Compound, Space group, System, Functional, Result
CoAg4Al3, #25, "Pd substituting for Co, 1/4 substitution", BEEF-vdW, D(E) averaged from about 0.4 eV below to about 0.4 eV above E_F 0.421 states/eV per atom
CaV3O8, #12, "(110)-oriented surface, 4.7 Å thick layer", PBEsol, magnetization M 0.08 μ_B/atom
YRh2Sn, #139, "(100)-oriented surface, 6.7 Å thick layer", LDA, WF 3.96 eV
YRh2PdGa4, R-3m, "(11-20) surface, 6.3 Å film", PBEsol, WF 4.38 eV
chalcopyrite CdSiSb2, -, -, r2SCAN, K_0 51 GPa
Al5P2As3, C2, "(100) surface, 8.8 Å film", HSE06, surface energy γ 1.62 J/m2
ordered Sr0.5Ca0.5IrSi, #99, -, optB88-vdW, D(E) averaged from about 0.4 eV below to about 0.4 eV above E_F 0.473 states/eV per atom
LaGa2Al4, #65, "(100)-oriented surface, 10.6 Å thick layer", r2SCAN+SOC, surface energy γ 0.90 J/m2